{"compound": "CaEuCl4", "space_group": "Cmmm", "method": "r2SCAN+rVV10", "hole effective mass along c [m_0]": 12}